Calculated properties

## Fe5Mn2(001) surface [P-1], 12.3 Å film
HSE12s results
workfunction: 3.7 eV

## SnPb3Se4(010) surface [C2/m], 10.7 Å film
LDA results
workfunction: 4.6 eV